Calculated properties

Crystal & Case & Method & Remark & Isotropic aggregate bulk modulus, (K$_{V}$ + K$_{R}$)/2 [GPa] & Hill shear modulus, G$_{H}$ [GPa] \\
\hline
monoclinic (P21/c) HfO2 with Al on 3.12% of the cation sites and F on 1.56% of the anion sites & stress-free, one quasi-random Hf31AlO63F cell & r2SCAN+rVV10 & not checked against measurements & 197 & 99 \\
tetragonal Hf$_{0.5}$Zr$_{0.5}$O$_{2}$ in P42/nmc with Al at 12.5% and Ge at 6.25% of the cation sites and O vacancies at 3.12% of the O sites for charge neutrality & stress-free, one quasi-random Hf13Zr13Al4Ge2O62 cell & r2SCAN+rVV10 & not checked against measurements; the tetragonal cell is distorted, and is tetragonal only on average & 197 & 82 \\
polar orthorhombic (Pca21) ZrO$_{2}$ with La on 12.5% of the cation sites and compensating vacancies on 3.12% of the O sites, with the dopants filling adjacent cation planes in turn, normal to the polar phase's b axis & stress-free, Zr28La4O62 cell & GGA-PBEsol & not checked against measurements & 186 & 81 \\
polar orthorhombic (Pca21) HfO2 with Al on 3.12% of the cation sites and V on 3.12% of the cation sites & stress-free, one quasi-random Hf30AlVO64 cell & HSE & not checked against measurements & 185 & 99 \\
In,Nb-codoped polar orthorhombic HfO$_{2}$ (Pca2₁) with 12.5% In and 12.5% Nb on the cation sites & stress-free, one quasi-random Hf24In4Nb4O64 cell & HSE & not checked against measurements & 174 & 102 \\
Sc,Nb-codoped polar orthorhombic Hf$_{0.5}$Zr$_{0.5}$O$_{2}$ (Pca2₁) with 12.5% Sc and 12.5% Nb on the cation sites & stress-free, one quasi-random Hf12Zr12Sc4Nb4O64 cell & r²SCAN & not checked against measurements & 191 & 106 \\
Al,Si-codoped polar orthorhombic (Pca2_1) HfO$_{2}$ with Al on 6.25% and Si on 3.12% of the cation sites and compensating vacancies on 1.56% of the O sites & stress-free, one quasi-random Hf29Al2SiO63 cell & r2SCAN+rVV10 & not checked against measurements; uncertain, as one strain is very soft & 200 & 72 \\
tellurium-doped ZrO$_{2}$, monoclinic P21/c polymorph, 12.5% cation-site doping & stress-free, one quasi-random Zr28Te4O64 cell & r2SCAN+rVV10 & not checked against measurements & 192 & 83 \\
polar orthorhombic (Pca21) ZrO$_{2}$ with Ta on 12.5% of the cation sites and N on 6.25% of the anion sites & stress-free, one quasi-random Zr28Ta4O60N4 cell & r2SCAN+rVV10 & not checked against measurements & 217 & 111 \\
polar orthorhombic (Pca21) ZrO2 with Gd on 6.25% of the cation sites, Ce on 3.12% of the cation sites and compensating vacancies on 1.56% of the O sites & stress-free, one quasi-random Zr29Gd2CeO63 cell & DFT-LDA & not checked against measurements & 220 & 97 \\
polar orthorhombic (Pca21) ZrO2 with Er on 12.5% of the cation sites and compensating vacancies on 3.12% of the O sites & stress-free, one quasi-random Zr28Er4O62 cell & HSE & not checked against measurements; a more distorted form of the stress-free polar phase is lower & 202 & 92 \\
polar orthorhombic ZrO$_{2}$ (space group 29) with cation-site Sc at 18.8% and compensating O vacancies on 4.69% of the O sublattice & stress-free, one quasi-random Zr26Sc6O61 cell & HSE & not checked against measurements; the polar phase is strongly distorted; a more distorted form of the stress-free polar phase is lower & 167 & 68 \\